Computed values

crystal & symmetry & method & result \\
\hline
Sm4N2S3 & C2/m & r2SCAN meta-GGA & field gradient Vzz (N) -1.82 ×10²¹ V/m²; field gradient's asymmetry (N) 0.12; quadrupole coupling size (N) 0.901 MHz; highest NQR line (N) 0.703 MHz \\
Ba₃TeSe₂ & Immm, No. 71 & r2SCAN+rVV10 & hole mass (along a) 0.50 m_e; hole mass (along c) 0.88 m_e; hole mass (along b) 1.1 m_e \\
Sc3Zr2TiN6 & C2/m & r2SCAN meta-GGA & resistivity times mean free path along worst axis 14.2 ×10⁻¹⁶ Ω m² \\
ZrCoRuSi₂ & I4̄m2, No. 119 & r2SCAN meta-GGA & electrons per atom (filled shells, Si 3p) 2.9; band centre from the Fermi level (filled shells, Si 3p) -4.04 eV \\